[optB88-vdW on rev-vdW-DF2 geometries] H/Si(100)-(2×1) (1 H on each dimer atom), ordered monolayer of the alkene C8H8 (Si-H* + R-CH=CH2 → Si-CH2CH2R*, R = phenyl), 3.38 molecules per nm², 2 per cell (remark: this kind of calculation missed its lab check; such changes were mostly too negative): work function shift ΔΦ on coating (vacuum-level step, excluding band bending) = -0.48 eV
[r2SCAN+rVV10 with PBEsol's Born charges and ε∞] TiO2:La (rutile, 2 La_Ti + 1 V_O in 8 f.u.), lowest arrangement found, (110) film at -2% biaxial strain, space group P1, the ideal rutile cell's axes a ≤ b, single domain at 0 K and fixed strain (remark: this method missed its lab check; the rutile cell is probably only metastable; the rutile cell is partly reconstructed; for one orientation of the dopants; undoped rutile TiO2 comes out much too soft): lowest principal static dielectric constant = 13.5, median eigenvalue of the static permittivity tensor εs = 26.9, largest eigenvalue of the static dielectric tensor = 29.1
[a collision-limit estimate on ωB97M-V//PBE0-D3(BJ)] the gas-phase reaction TaCl4(OiPr) → TaCl3(OiPr) + Cl (remark: not checked against measurements): upper-limit estimate of log10(k∞ / s⁻¹) at T = 200 °C = -23.4, upper-limit estimate of log10(k∞ / s⁻¹) at T = 300 °C = -16.3, upper-limit estimate of log10(k∞ / s⁻¹) at T = 400 °C = -11.2
[rev-vdW-DF2//r2SCAN+rVV10] Ni(acac)2 adsorbed on α-cristobalite SiO2(101) with 4.9 single silanols per nm², coverage 0.61 per nm², intact (remark: the same calculation in r2SCAN+rVV10 missed its lab check): adsorbate binding energy Eb (more negative = stronger binding) = -1.28 eV
[ωB97M-V//ωB97X-D3(BJ)] formation of the CF3⁻ product ion from gas-phase C2F5⁻ by CF2 loss, parent molecule: pentafluoroethyl radical (remark: not checked against measurements): 0 K dissociation energy = 2.48 eV
[r2SCAN-D4//ωB97X-D3(BJ)] gas-phase dissociation Ta(NtBu)F3 → TaF3 + NtBu (remark: not checked against measurements): bond cleavage energy at 0 K = 5.93 eV
[rev-vdW-DF2] HCOOH adsorbate on Mo(321): ΔE_ZPE,ads = 0 eV, Bader net charge Q_ads = -0.77 e, work function shift on adsorption at 1 adsorbate per 1.11 nm² = 0.02 eV, highest harmonic vibrational frequency of the adsorbate = 3480 1/cm
[HSE06] interstitial carbon near the 4H-SiC(1-100)/SiO2 interface, 1.1 Å into the amorphous SiO2 from interface 1, bonded to 1 C + 1 O at charge +2, bonded to 1 O + 2 Si at charge -2 (remark: one site in one model; this method missed its lab check): isotropic C-13 hyperfine parameter of the atom with the largest spin population, charge -1 = 168.2 MHz
[RPBE//rev-vdW-DF2] SiFI3 adsorbed on Mo/Si-terminated tetragonal MoSi2(110) (remark: the same calculation in rev-vdW-DF2 missed its lab check): adsorption energy ΔE_ads (exothermic negative) = -1.46 eV, reaction energy of formation from gaseous HF, SiH4, HI and H2 = -4.27 eV
[r2SCAN] amorphous 2:1:3 indium-gallium-zinc oxide, In atom (neighbours O at 2.07, 2.09 and 2.12 Å; nearest metal In at 3.22 Å; 1.4 Å from the defect) with the most spin in its sphere at an O vacancy (charge +1; the missing O was bonded to 1 In and 2 Zn; nearest metals In at 1.4 Å, Zn at 2.5 Å, Zn at 2.8 Å, In at 3.0 Å and Zn at 3.2 Å) (remark: not checked against measurements; a learned potential made the glass; this method's Ga and In couplings were 30 to 70% too small in two measured radicals; the isotropic part lacks core polarization; this form is never the stable one in HSE06): ¹¹⁵In hyperfine tensor average (Axx + Ayy + Azz)/3 = 3969 MHz, ¹¹⁵In HFCC (smallest-magnitude principal component) = 3875 MHz, A_mid(¹¹⁵In) (hyperfine principal value of intermediate magnitude) = 3878 MHz, principal ¹¹⁵In hyperfine coupling constant of greatest magnitude = 4153 MHz
[r2SCAN] amorphous 2:3:1 indium-gallium-zinc oxide, O atom (bonded to 2 In and 2 Zn; 3.64 Å from the defect) at interstitial H (charge -1; as H on metal; nearest metals Ga at 1.6 Å, In at 2.2 Å, Ga at 3.0 Å, Zn at 3.0 Å and Ga at 3.3 Å) (remark: such values missed their lab check; a learned potential made the glass; usually not the lowest form at this charge; includes a lasting rearrangement of the glass; the sign means little, as η is near 1): ¹⁷O QCC (C_Q) = -1.45 MHz, asymmetry parameter of the nuclear quadrupole interaction = 0.94
[r2SCAN] amorphous 3:1:1 indium-gallium-zinc oxide, Zn atom (bonded to 4 O; to 5 O without the defect; 2.27 Å from the defect) at an O vacancy holding two H (charge +2; as one H on metal and a hydroxyl; the missing O was bonded to 1 In and 3 Zn; nearest metals In at 2.0 Å, Zn at 2.1 Å, Zn at 2.3 Å, Zn at 2.8 Å and Zn at 3.1 Å) (remark: not checked against measurements; a learned potential made the glass; without the cell's charged background, about 0.2 eV higher per unit of positive charge; with the core hole its sign may differ): initial-state chemical shift of the Zn 1s binding energy from its mean in the defect-free film = 0.50 eV, ΔEB(Zn 1s, initial state) with respect to the same site in the defect-free cell = 0.46 eV
[r2SCAN+rVV10] tetragonal (P42/nmc) ZrO2 with Ca on 3.12% of the cation sites and Nb on 6.25% of the cation sites, stress-free, one quasi-random Zr29Nb2CaO64 cell (remark: this method missed its lab check): mean strain-clamped static permittivity, electronic plus ionic = 43.8, lowest eigenvalue of the clamped static dielectric tensor = 20.6, intermediate principal component of the static permittivity tensor (clamped) = 52.9, maximum principal value of the clamped static dielectric tensor (constant strain) = 58.0
[r2SCAN] amorphous indium-gallium oxide (3:1 In:Ga), Ga atom (bonded to 6 O; to 5 O without the defect; 2.59 Å from the defect) at an O vacancy holding two H (charge +2; as one H on metal and a hydroxyl; the missing O was bonded to 3 In; nearest metals In at 1.8 Å, In at 2.2 Å, In at 2.3 Å, In at 3.7 Å and In at 3.7 Å) (remark: not checked against measurements; a learned potential made the glass; without the cell's charged background, about 0.2 eV higher per unit of positive charge; with the core hole its sign may differ): initial-state chemical shift of the Ga 1s binding energy from its mean in the defect-free film = 0.17 eV, ΔEB(Ga 1s, initial state) with respect to the same site in the defect-free cell = 0.29 eV
[LAK on r2SCAN geometries] amorphous InGaZnO4 (cooled at 270 K/ps), O atom (bonded to 1 In, 2 Ga and 1 Zn; 2.65 Å from the defect) at an O vacancy (charge 0; the missing O was bonded to 2 In and 2 Zn; nearest metals Zn at 1.5 Å, Zn at 1.9 Å, In at 1.9 Å, In at 2.4 Å and Ga at 3.5 Å) (remark: such values missed their lab check; a learned potential made the glass): ¹⁷O QCC (C_Q) = 2.21 MHz
[scalar-relativistic LDA] an isolated pair of neutral Ge and In atoms, lowest electronic state found, head-on collision, by centre-of-mass energy (remark: not checked against measurements): distance of closest approach at 1 eV = 1.887 angstrom, distance of closest approach at 3 eV = 1.785 angstrom, distance of closest approach at 10 eV = 1.597 angstrom, distance of closest approach at 30 eV = 1.372 angstrom, distance of closest approach at 100 eV = 1.113 angstrom, distance of closest approach at 300 eV = 0.886 angstrom
[ωB97M-V//ωB97X-D3(BJ)] gas-phase reaction MoF6 + Si(NH2)(OSiH3)3 → Mo(NHSi(OSiH3)3)F5 + HF, second reactant: a molecular model of an amino group on oxide; surface modeled: silicon oxynitride (remark: not checked against measurements): enthalpy of activation at 298 K (singlet pathway, from separated reactants) = 61.6 kJ/mol
[PBE0-D3(BJ)] gas-phase reaction Ni(dmap)2 → NiH(dmap) + CH3N(CH3)CH2C(CH3)O, dmap: 1-dimethylamino-2-propoxide (remark: not checked against measurements; a ground state's spin is unsure): 298 K enthalpy of reaction = 220.1 kJ/mol, molar reaction entropy at 298 K, 1 bar = 254 J/(mol K)
[r2SCAN+rVV10] clean CoSi2(111) surface with Si–Co–Si trilayer termination, C atom (bonded to 3 H and Si; one of 3 alike) of intact adsorbed SiMe3(OH), coverage 0.91 per nm²: d(C–H) = 1.09 angstrom, d(C–Si) = 1.85 angstrom, height along the surface normal, measured from the adsorbate-free slab's topmost heavy atom = 3.5 angstrom
[RPBE//rev-vdW-DF2] the reaction Br2* → 2 Br* on Si-terminated TaSi2(10-12) (remark: the saddle is mainly another motion than the bond's breaking; a reactant or product has no intact minimum): apparent activation energy relative to the gas-phase reactant = -0.41 eV
[ωB97M-V//ωB97X-D3(BJ)] gas-phase reaction Mo(CO)5 + SiH3NHSiH3 → MoH(N(SiH3)2)(CO)5, second reactant: a molecular model of an imide bridge; surface modeled: silicon nitride: κ_Eckart (highest TS, 100 °C) = 2.1, κ_Eckart (highest TS, 200 °C) = 1.6, κ_Eckart (highest TS, 300 °C) = 1.4, κ_Eckart (highest TS, 400 °C) = 1.2
[ωB97M-V/SMD//B3LYP-D4] first transition state in the aqueous cleavage of the Si-O bond of Si(OSi(OH)3)(OH)2-OSi(OH)3 (a cluster model of SiO2) by water, 3 further explicit waters, in pure water, associative path; at this point: Si-O forms and 2 H transfers: bond order (Wiberg) of the Si–O linkage to the departing fragment = 0.61, IAO atomic charge at the Si centre = 1.87 e, IAO partial charge of the leaving oxygen atom = -1.02 e, WBI of the forming Si–O bond = 0.50
[r2SCAN+rVV10 with PBEsol's Born charges and ε∞] (Al, Ta) co-doped rutile TiO2 with 1 Al and 1 Ta on Ti sites in 8 formula units, lowest arrangement found, (110) film at -2% biaxial strain, space group Cm, the ideal rutile cell's axes a ≤ b, single domain at 0 K and fixed strain (remark: this method missed its lab check; for one orientation of the dopants; the cell is polar, so this may be a frozen ferroelectric's response; r2SCAN+rVV10 missed a lab check of how strain shifts anatase's soft mode; undoped rutile TiO2 comes out much too soft): polarisation response to a 1 MV/cm field normal to the film, in the more polarisable sense = 9.58 μC/cm2, dielectric energy storage density under 1 MV/cm perpendicular to the film for the softer field sign = 4.90 J/cm³
[r2SCAN + Landauer transport] S interstitial at the asymmetric 70° (10 -6 -4 1)/(8 -6 -2 -9) grain boundary in hcp Ru, site ranked 40 of 76 from the most stable by a learned potential, 0.99 solute atoms per nm² (remark: this method missed its lab check on pure metals' clean boundaries): RA_doped − RA_clean = 0.093 fΩ m², area-normalized resistance = 0.852 fΩ m², 1 − T̄ for electrons incident from the (10 -6 -4 1) grain (T̄ = mean transmission probability) = 54.6 %, 1 − T̄ for electrons incident from the (8 -6 -2 -9) grain (T̄ = mean transmission probability) = 60.1 %, Landauer conductance per unit area = 0.6730 ×10¹⁵ S/m²
[r2SCAN] Σ13 (31-40)[0001] symmetric tilt grain boundary in hcp Hf (remark: this method missed its lab check; may depend on the cell's size): specific grain boundary energy = 0.779 J/m², excess volume per unit area = 0.12 angstrom
[r2SCAN+rVV10] cluster of 4 copper atoms on a (100)-oriented Si0.5Ge0.5 substrate whose (2×1) surface is passivated with one H per dimer atom, lowest flat-lying form (remark: the flat form isn't level): minimum Cu-Cu interatomic distance in the cluster = 2.30 angstrom, nearest-neighbour distance to surface H = 1.65 angstrom, Bader net charge on the supported cluster (positive = electron-deficient) = -0.13 e, net Hirshfeld spin moment of the cluster = 0.0 μB, cluster–support adhesion energy, E_adh (gas-phase cluster fixed in the adsorbed geometry as reference, positive for binding) = 4.72 eV
[ωB97M-V/SMD//B3LYP-D4] first transition state in the aqueous cleavage of the B-O bond of [B(OH)F2-OSiH3]⁻ (a cluster model of borosilicate glass) by HF with H3O⁺, 3 further explicit waters, etchant at 1 mol/L, its parts already together, dissociative path; at this point: B-O breaks and 2 H transfers: bond order (Wiberg) of the B–O linkage to the departing fragment = 0.16, IAO atomic charge at the B centre = 1.09 e, IAO partial charge of the leaving oxygen atom = -0.85 e
[PBEsol on r2SCAN+rVV10 geometries] substrate-free ZrO2 film with a thickness of 6 cation layers, cut parallel to the (001) plane of the polar Pca21 crystal, polar axis c, with 2 × (F⁻ added on the positive face and O replaced by F on the negative face) per 27 Å² cell, faces named by its polarization as cut (remark: not checked against measurements): E_rel of the parent crystal (reference: bulk monoclinic P21/c) = 52.3 meV per cation
[r2SCAN on r2SCAN+rVV10 geometries] a free-standing (001) film of 6 cation layers cut from β (C2/m) Ga2O3, indexed on a 12.2 × 3.0 × 5.8 Å cell, 2×1 cell, with 4 H2O taken up on each face per 37 Å² cell (remark: the same calculation in r2SCAN+rVV10 missed its lab check): surface formation energy (mean of both faces, relative to the crystal and free H2O at 0 K) = -0.83 J/m², E_ads per H2O on the clean slab (negative if exothermic) = -1.418 eV
[ωB97X-D3(BJ)] gaseous GeH3(OSiMe3), name: (trimethylsiloxy)germane: centre-to-ligand Ge–H distance = 1.541 angstrom, Ge–O separation = 1.769 angstrom, smallest ∠(H–Ge–H) = 110 degrees, maximum H-Ge-H angle = 111 degrees, smallest hydrogen–germanium–oxygen angle = 107 degrees, maximum H–Ge–O valence angle = 109 degrees
[r2SCAN+rVV10] a-LaAlO3, reaction La-O + HF → La-F + H-O of one molecule with one La-O bond, at one 2.79 Å bond picked for a low transition state, with the attacked La bonded to 6 O, and the leaving O to 4 La at angles of 87°, 127° and 130° to the bond (remark: this method missed its lab check on reaction energies; a learned potential made the glass; other bonds change too; the search is unsure in glasses with a metal; the molecule falls apart with no barrier; the attacked bond doesn't fully break): ΔG_rxn (25 °C, each gas at 1 bar) = -1.56 eV, ΔG_rxn (400 °C, each gas at 1 bar) = -0.96 eV, ΔG_rxn (900 °C, each gas at 1 bar) = -0.19 eV
[HISS] O dangling bond (backed by one Si) with Cl in place of the O near the interface of SiO2 on Si(001), 4.0 Å into the amorphous SiO2 from interface 1 (remark: one site in one model; not checked against measurements): passivation reaction energy (negative if exothermic) exchanging atoms with Cl2 molecules and O2 molecules (Fermi level at mid-gap of Si) = 0.14 eV